First-principles data

Task: estimate the r2SCAN molecular dynamics result for the recoil ejection of AlF2 from the surface of rearranged form of amorphous Al2O3 with F, then modified (O replaced by 2 F: 0.9 per nm²) (COM kick to AlF2 along the outward normal, E_recoil = 15.64 eV, 2 Al-O bonds to slab, group's Al at depth 1.32 Å from topmost atom, A_cell = 1.11 nm², T = 0 K, one run) (remark: a learned potential made the glass).
Answer: magnetic moment within the AlF2's atomic spheres (at 7.93 fs) 0.00 μB, magnetic moment within the AlF2's atomic spheres (at 16 fs) 0.00 μB, magnetic moment within the AlF2's atomic spheres (at 24.36 fs) 0.00 μB, magnetic moment within the AlF2's atomic spheres (at 33.17 fs) 0.00 μB, magnetic moment within the AlF2's atomic spheres (at 42.67 fs) 0.00 μB and magnetic moment within the AlF2's atomic spheres (at 55.31 fs) 0.00 μB